DFT results

When an In atom (bonded to 4 O at 2.00 to 2.12 Å) in low-density a-InGaZnO4 (ρ = 4.75 g/cm³) (defect-free, melt-quenched sample 6) is calculated with r2SCAN with semicore states (remark: such values missed their lab check, which had only other elements; a learned potential made the glass), the ¹¹⁵In C_Q is -269 MHz.